Calculated properties

- Hf₃SSe₃Te₂ (No. 156), V_Te⁰ center (site 1 of 2), 36-site supercell, all Δμ = 0 relative to the elemental phases: r2SCAN+D3(BJ) formation energy E_f 3.3 eV
- SrMg₂InGe (strontium magnesium indium germanide) (No. 107), Mg_In⁰ center, 25-site supercell, all Δμ = 0 relative to the elemental phases: r2SCAN+rVV10 formation energy E_f 0.8 eV